We ran HSE on Ga3O3(AsO4) (R3m, No. 160) and found that its calculated Eg (direct) is 4.75 eV.
We ran HSE on Ba2PaO4 (Pbam, No. 55) and found that its calculated Eg (direct) is 0.34 eV.
We ran HSE06+D3 on HgCrO4 (Cmcm) and found that its calculated Eg (direct) is 2.81 eV, its theoretical density is 5.99 g cm⁻³ and its signed distance to the hull of all other phases (positive above) is 67 meV per atom. Experimentally, HgCrO4 (monoclinic) has a density of 6.06 g/cm³ (298 K).
We ran HSE on orthorhombic LuGaO3 and found that its calculated Eg (direct) is 5.74 eV and its calculated SOC-corrected band gap is 5.71 eV.
We ran HSE on Mg2TiO2(BO3) (Pbam, No. 55) and found that its calculated Eg (direct) is 2.81 eV.
When NaLu2F7 (R-3m, No. 166) is calculated with HSE, the calculated Eg (direct) is 9.05 eV.
When Ag2ZnGeTe4 (I-4, No. 82) is calculated with r²SCANh, the calculated Eg (direct) is 0.95 eV, the calculated SOC-corrected band gap is 0.76 eV, the theoretical density is 5.89 g cm⁻³ and the signed distance to the hull of all other phases (positive above) is -13 meV per atom.
We ran HSE on ZnSO4 (Pnma, No. 62) and found that its calculated Eg (direct) is 6.32 eV.
We ran HSE on Mg2Si2As3P (C2, No. 5) and found that its calculated Eg (direct) is 1.84 eV, its theoretical density is 3.29 g cm⁻³ and its signed distance to the hull of all other phases (positive above) is 3 meV per atom.
When Sr2PdO3 (Immm, No. 71) is calculated with r²SCAN, the calculated Eg (direct) is 0.93 eV.
We ran HSE on CuAlTeS (Cc, No. 9) and found that its calculated Eg (direct) is 2.51 eV, its theoretical density is 4.56 g cm⁻³ and its signed distance to the hull of all other phases (positive above) is 43 meV per atom.
When CuGaSnS4 (I-4, No. 82) is calculated with HSE, the calculated Eg (direct) is 2.21 eV, the theoretical density is 4.04 g cm⁻³ and the signed distance to the hull of all other phases (positive above) is 28 meV per atom.
We ran HSE on Ga2GeSe (P-4m2) and found that its calculated Eg (direct) is 0.86 eV.
We ran HSE on beta-HgB4O7 and found that its calculated Eg (direct) is 3.70 eV, its calculated SOC-corrected band gap is 3.54 eV, its theoretical density is 6.00 g cm⁻³ and its signed distance to the hull of all other phases (positive above) is 65 meV per atom.
We ran HSE on Cs2PbO2 (P-1, No. 2) and found that its calculated Eg (direct) is 2.70 eV.
When AgSbS (Pnma, No. 62) is calculated with HSEsol, the calculated Eg (direct) is 0.78 eV, the calculated SOC-corrected band gap is 0.64 eV, the theoretical density is 5.53 g cm⁻³ and the signed distance to the hull of all other phases (positive above) is 36 meV per atom.